Computed values

DFT (r2SCAN) gives Cr3S4-type FeTi<sub>2</sub>S<sub>4</sub> a formation energy of -1.33 eV/atom.
DFT (r2SCAN) gives MnRuAs in P-62m a formation energy of -0.39 eV/atom.
r2SCAN+rVV10 predicts that GaS2 in P-1 has a formation energy of -0.56 eV/atom.
DFT (r2SCAN) predicts that La<sub>6</sub>FeGe<sub>2</sub>S<sub>14</sub> in P3 has a formation energy of -1.85 eV/atom.